Simulation summary

Crystal; Symmetry; Theory; Result
Zn3LaSi2; C2/m, no. 12; r2SCAN; "electrons per atom (filled shells, La 5d) 2.6; band centre from the Fermi level (filled shells, La 5d) -3.08 eV; electrons per atom (filled shells, La 4f) 0.2; band centre from the Fermi level (filled shells, La 4f) -1.75 eV; electrons per atom (filled shells, Zn 3d) 9.9; band centre from the Fermi level (filled shells, Zn 3d) -8.18 eV"
CuPdCaGe2; I-4m2, no. 119; r2SCAN; "field gradient Vzz (Ge) 5.41 ×10²¹ V/m²; field gradient's asymmetry (Ge) 0.05; quadrupole coupling size (Ge) 25.7 MHz; highest NQR line (Ge) 4.28 MHz"